First-principles data

SiMe3(OEt) adsorbed on hydroxylated monoclinic HfO2(-111), with 2.3 terminal OH and 2.3 bridging OH per nm², not dissociated, surface concentration 0.76E14 cm-2 by r²SCAN+rVV10 => length of the shortest adsorbate-to-surface O-Hf bond 2.40 angstrom, largest change in d(Si–O) from the free to the adsorbed molecule 0.072 angstrom, largest change in d(C–O) from the free to the adsorbed molecule 0.047 angstrom, largest change in d(C–H) from the free to the adsorbed molecule -0.013 angstrom